[r2SCAN+rVV10] Mg2In2Te5 in #164, at 300 K: lattice thermal conductivity along the a axis within a single 100 nm grain = 1.6 W/(m K), b-axis lattice thermal conductivity of a single 100 nm grain = 1.6 W/(m K), lattice contribution to the thermal conductivity along c within one grain of size 100 nm = 0.40 W/(m K)
[r2SCAN+SOC] indium monosulfide in #187: S (undoped, τ ∝ 1/DOS, 900 K) = -674 μV K⁻¹
[r2SCAN+U] Mn6SbO12 in R-3: rms atomic displacement of manganese per Cartesian direction at 0 K = 0.039 angstrom, rms atomic displacement of antimony per Cartesian direction at 0 K = 0.029 angstrom, rms atomic displacement of oxygen per Cartesian direction at 0 K = 0.057 angstrom
[r2SCAN] delta-strontium metasilicate, at 300 K: wavenumber below which modes carry 50% of the heat in a polycrystal with 100 nm grains = 54 cm-1, wavenumber below which modes carry 90% of the heat in a polycrystal with 100 nm grains = 171 cm-1